Simulation summary

## Cu2OSe (P-4m2)
GGA-PBE results
density of states within about 0.4 eV of the Fermi level: 0.419 states/eV per atom

## L10 CuNi
WC results
remark: doubtful
density of states within about 0.4 eV of the Fermi level: 1.173 states/eV per atom
spin polarisation near the Fermi level: -16.68 %
largest spin moment on one atom: 0.146 μB

## Ru5Ir (P-6m2)
AM05 results
density of states within about 0.4 eV of the Fermi level: 0.816 states/eV per atom

## B2 CaTl, Hf_Ca, 6.25% Hf doping
GGA-PBE results
density of states within about 0.4 eV of the Fermi level: 0.547 states/eV per atom

## YTaSi2 (Pmc2_1), Hf_Ta, 25% Hf doping
r²SCAN results
density of states within about 0.4 eV of the Fermi level: 0.332 states/eV per atom

## BaRu2P2 (I4/mmm), neutral V_P, supercell size: 25 atoms
GGA-PBE results
density of states within about 0.4 eV of the Fermi level: 0.547 states/eV per atom

## Nb2MoN3 (Cmcm), neutral V_Nb, supercell size: 36 atoms
GGA-PBE results
density of states within about 0.4 eV of the Fermi level: 0.261 states/eV per atom

## TaMo3Se8, sheet
GFN1-xTB (tight binding) results
density of states within about 0.4 eV of the Fermi level: 0.632 states/eV per atom

## Sc8P3I3 (P-1)
vdW-DF-C09 results
density of states within about 0.4 eV of the Fermi level: 0.806 states/eV per atom

## Na3N (P6/mmm), O_N, 12.5% O doping
GGA-PBEsol results
density of states within about 0.4 eV of the Fermi level: 0.098 states/eV per atom

## HfNbSe4, two-dimensional structure
GGA-PBE results
density of states within about 0.4 eV of the Fermi level: 0.433 states/eV per atom

## C15 CaPt2
GGA-PBE results
density of states within about 0.4 eV of the Fermi level: 0.581 states/eV per atom

## HfMoN2 (P-6m2)
r2SCAN+SOC results
density of states within about 0.4 eV of the Fermi level: 0.242 states/eV per atom

## AgCuAl (Imm2), neutral V_Al, supercell size: 27 atoms
GGA-PBEsol results
density of states within about 0.4 eV of the Fermi level: 0.267 states/eV per atom

## ordered GaP0.5Sb0.5 (R3m)
GGA-PBE results
density of states within about 0.4 eV of the Fermi level: 0.061 states/eV per atom

## PdNi7Ge4Si4 (Pm)
AM05 results
density of states within about 0.4 eV of the Fermi level: 0.305 states/eV per atom

## PdSbSe (P213), Br substituting for Se, 1 in 8
PW91 results
density of states within about 0.4 eV of the Fermi level: 0.361 states/eV per atom

## PdIn4 (Ccce)
GGA-PBEsol results
density of states within about 0.4 eV of the Fermi level: 0.490 states/eV per atom

## B2 ScAl (Pm-3m)
LDA (VWN) results
density of states within about 0.4 eV of the Fermi level: 0.503 states/eV per atom

## Ca3SiGe5 (R3)
GGA-PBEsol results
density of states within about 0.4 eV of the Fermi level: 0.147 states/eV per atom

## Pt2AgZn (P4/mmm)
optB86b-vdW results
density of states within about 0.4 eV of the Fermi level: 0.372 states/eV per atom

## TiWRh2 (P4/mmm), Mo_W, 12.5% Mo doping
GGA-PBE results
density of states within about 0.4 eV of the Fermi level: 0.881 states/eV per atom

## NbWS2Se2 (Pm), P_S (site 1 of 4), 25% P doping
rVV10 results
remark: doubtful: the cells may differ in a second way, such as a distortion that only some of them made, so their differences needn't come from the stated change
density of states within about 0.4 eV of the Fermi level: 0.525 states/eV per atom

## Sc3SN2 (Immm)
GGA-PBE results
density of states within about 0.4 eV of the Fermi level: 0.239 states/eV per atom
Drude plasma energy (mean over directions): 4.660 eV
resistivity times mean free path, ρλ (mean over directions): 15.32 10⁻¹⁶ Ω m²
energy of mixing from ScS and ScN in the Fm-3m structure: 108.9 meV/atom

## LiAlSi (P4/nmm), neutral Li-on-Si antisite, 24-atom cell
r2SCAN+D4 results
density of states within about 0.4 eV of the Fermi level: 0.189 states/eV per atom

## ordered Hf0.5Ti0.5N (P2/m), vanadium replacing titanium (site 2 of 2), on 1 of 6 sublattice sites
WC results
density of states within about 0.4 eV of the Fermi level: 0.400 states/eV per atom
spin polarisation near the Fermi level: -0.30 %
net spin moment of the cell: 1.163 μB
largest spin moment on one atom: 1.547 μB

## ordered Zr0.75Ti0.25N (Pmmm), neutral V_Ti, supercell size: 32 atoms
LDA results
density of states within about 0.4 eV of the Fermi level: 0.361 states/eV per atom

## Li4NiHg2Sn (R3m)
GGA-PBEsol results
density of states within about 0.4 eV of the Fermi level: 0.354 states/eV per atom

## TaAl3 (Cmmm), W substituting for Ta, 1 in 9
r²SCAN results
density of states within about 0.4 eV of the Fermi level: 0.446 states/eV per atom

## SnGeSi (P3m1), In_Ge (next to 1 Ge and 3 Sn), on 1 of 8 sublattice sites
PBE+D3(BJ) results
density of states within about 0.4 eV of the Fermi level: 0.116 states/eV per atom

## GaB6As (C2), neutral As interstitial, 32-atom cell
GGA-PBE results
density of states within about 0.4 eV of the Fermi level: 0.148 states/eV per atom

## HfCoNiSi2 (C2/m), Zn substituting for Co, 1 in 6
GGA-PBEsol results
density of states within about 0.4 eV of the Fermi level: 0.563 states/eV per atom
spin polarisation near the Fermi level: -0.37 %
largest spin moment on one atom: 0.132 μB